low-density a-InGaZnO4 model with ρ = 5.24 g·cm⁻³, Ga atom (neighbours O at 1.83, 1.83 and 1.88 Å; nearest metal Ga at 3.14 Å; 1.73 Å from the defect) with the most spin in its sphere at an O vacancy (charge +1; the missing O was bonded to 2 Ga and 2 Zn; nearest metals Ga at 1.7 Å, Zn at 2.1 Å, Zn at 2.3 Å, Ga at 2.6 Å and Zn at 3.5 Å) by LAK on r2SCAN geometries (remark: a learned potential made the glass; the structure isn't a minimum in HSE06; this form is never the stable one in HSE06) -> s-projected atomic spin population (PAW sphere) 0.096 electrons, p-projected spin density integrated over the atomic PAW sphere 0.098 electrons, d-orbital spin population in the atom's PAW sphere 0.007 electrons